* PbS$_2$ (P$\bar{3}$m1, no. 164): r2SCAN+rVV10 density 6.18 g/cm^3, signed distance to the hull of all other phases (positive above) 359 meV/atom, cohesive energy 3.17 eV per atom
* AlSi$_7$C$_8$ (F$\bar{4}$3m, no. 216): r²SCAN density 3.14 g/cm^3, signed distance to the hull of all other phases (positive above) 102 meV/atom, cohesive energy 6.26 eV per atom, DOS(E$_F$) 0.30 per eV per atom
* Na$_2$InGaSn$_4$ (P2$_1$, no. 4), (120) facet: r2SCAN+rVV10 (remark: may be polar) surface energy σ 0.65 J/m^2
* Hg$_3$V$_2$O$_6$ (P$\bar{1}$, no. 2): QSGW with the vertex E$_g$ (QSGW with vertex corrections) 2.35 eV, lowest direct QP bandgap (QSGW incl. vertex correction) 2.84 eV
* Ba3Ta6Si4O26 (P-62m): r²SCAN modulus of rigidity (G) 83 GPa, modulus of elasticity 199 GPa
* Si$_2$C$_5$ (Pna2$_1$, no. 33): r²SCAN maximum thickness-mode coupling k_t² for longitudinal bulk acoustic waves 7.7 %, highest longitudinal piezoelectric charge constant 18.4 pC/N, maximum longitudinal piezoelectric stress coefficient 0.54 C m⁻², largest transverse piezoelectric stress coefficient e$_{31}$,f of a film clamped in plane 0.51 C m⁻², piezoelectric voltage coefficient g$_{33}$ along the direction of its maximum 220.1 mV m/N, maximum piezoelectric energy-harvesting FOM (e$_{31}$,f)²/(ε_0ε_r) 3.2 GPa
* Pt2OS (P-4m2), gap: HSE06, wavelength: 218, period: 100, width: 30, height: 150: r2SCAN with the gap of HSE06, with independent particles film n at 218 nm 2.06, film k at 218 nm 2.10
* Fe$_2$CoP$_6$ (P2/m, no. 10): r²SCAN density 5.17 g/cm^3, cohesive energy 4.27 eV per atom, DOS(E$_F$) 0.147 per eV per atom
* Ag$_2$Sn$_2$Si$_3$As$_6$ (I$\bar{4}$2m, no. 121): r²SCAN calculated electronic band gap 0.00 eV
* Cs$_{28}$HgZn$_7$P$_{14}$ (R3, no. 146): HSE magnetic moment per atom 0.00 μB/atom
* Na$_2$Li$_2$Zn$_{15}$ (R$\bar{3}$m, no. 166): r²SCAN magnetic moment per atom 0.00 μB/atom
* PtZn4 (Cmcm): r²SCAN root mean square Fermi velocity 9.78 10⁵ m/s, plasma frequency along the a axis 6.39 eV, ħω_p,b 4.81 eV, plasma frequency ω$_p$ along c 7.42 eV
* HfTaFeCuSn$_2$ (Pmm2, no. 25), temperature: 300: Boltzmann equation in PET-MAD, on a structure that the potential relaxed and DFT didn't orientationally averaged κ$_{ph}$ at T = 300 K from the BTE with MLIP force constants 10.11 W/mK, largest principal value of the lattice thermal conductivity tensor at 300 K (machine learning interatomic potential, phonon BTE) 11.24 W/mK, smallest principal value of the MLIP-based BTE lattice thermal conductivity tensor at 300 K 7.87 W/mK, lattice thermal conductivity anisotropy ratio κ$_{max}$/κ$_{min}$ at 300 K (BTE, machine-learned potential) 1.43, mean phonon thermal conductivity κ$_{ph}$ at 300 K for isotopically pure material (Boltzmann transport, machine-learned force field) 10.25 W/mK, phonon ⟨Γ/ω⟩ at 300 K (MLIP, BTE) 0.70 %
* rocksalt YTe: r²SCAN modulus of rigidity (G) 25 GPa, modulus of elasticity 66 GPa
* MgHgAuAlO$_4$ (P2/m, no. 10): r2SCAN with independent particles and HSE06's gap, at long wavelengths independent-particle birefringence Δn in the long-wavelength limit 0.172, independent-particle refractive index in the long-wavelength limit 2.55
* orthorhombic Ruddlesden–Popper La$_4$Ni$_3$O$_{10}$ (Cmce, no. 64), (131) facet: r²SCAN work function φ 4.66 eV